compound, space group, case, functional, computed band gap [eV]
tetragonal ordered In₀.₂₅Ga₀.₅Al₀.₂₅Sb, "I4̄, tetragonal", "+3% uniaxial deformation along [110], cell otherwise fixed", DFT (LDA), 0.0
cubic Ba₂FeWO₆, "Fm3̄m, cubic", -, DFT (PBEsol), 0.0
rhombohedral MgFeF₆, "R3̄, rhombohedral", -, r2SCAN+rVV10, 0.0
rhombohedral ordered In₀.₅Ga₁.₅Ge₂O₇, "R3̄m, rhombohedral", -, rev-vdW-DF2, 1.2